{"formula": "NaNbS₂", "sg": "P6̄m2, #187", "case": "-3% biaxial strain in the (0001) plane", "xc": "r²SCAN+D3(BJ)", "electron band mass [m_0]": 0.49}
{"formula": "Lu2S2Te", "sg": "Immm", "xc": "rSCAN", "electron band mass [m_0]": 0.35}